Calculated properties

r²SCAN with spin–orbit coupling gives C10H10F2N2O4 (No. 4) a SOC-corrected r2SCAN band gap of 3.99 eV. r²SCAN with spin–orbit coupling gives RbSrI2Cl (No. 123) a SOC-corrected r2SCAN band gap of 4.10 eV. r²SCAN with spin–orbit coupling gives LuHO (No. 216) a SOC-corrected r2SCAN band gap of 4.02 eV. r²SCAN with spin–orbit coupling gives Rb4HfO4 (P-1) a SOC-corrected r2SCAN band gap of 3.21 eV. r²SCAN with spin–orbit coupling predicts that LaOF (No. 62) has a SOC-corrected r2SCAN band gap of 5.16 eV. r²SCAN with spin–orbit coupling gives Cs2SnSb2S6 (No. 147) a SOC-corrected r2SCAN band gap of 1.50 eV. r²SCAN with spin–orbit coupling gives BaLa2H8 (No. 71) a SOC-corrected r2SCAN band gap of 1.91 eV. r²SCAN with spin–orbit coupling predicts that Al2BiAs (No. 122) has a SOC-corrected r2SCAN band gap of 0.92 eV. r²SCAN with spin–orbit coupling gives Be2V2O7 (No. 15) a SOC-corrected r2SCAN band gap of 3.21 eV. r²SCAN with spin–orbit coupling gives Ba5GeSb2 (No. 62) a SOC-corrected r2SCAN band gap of 0.73 eV. r²SCAN with spin–orbit coupling predicts that Cs2RbSrBr5 (No. 71) has a SOC-corrected r2SCAN band gap of 4.26 eV. r²SCAN with spin–orbit coupling gives C5H9Cl2N3 (No. 14) a SOC-corrected r2SCAN band gap of 3.31 eV. r²SCAN with spin–orbit coupling predicts that RbMgAuS2 (No. 67) has a SOC-corrected r2SCAN band gap of 2.28 eV. r²SCAN with spin–orbit coupling gives C3H6BrLiN2 (No. 14) a SOC-corrected r2SCAN band gap of 4.81 eV. r²SCAN with spin–orbit coupling gives CsAl(NH2)4 (P4/n) a SOC-corrected r2SCAN band gap of 4.07 eV. r²SCAN with spin–orbit coupling predicts that Rb2TlZrOF5 (I4mm) has a SOC-corrected r2SCAN band gap of 4.29 eV.